{"formula": "SnCeBa2O6", "sg": "Fm-3m, #225", "xc": "HSE06", "remark": "doubtful", "harmonic mean of the directional hole effective masses [m₀]": 1.567}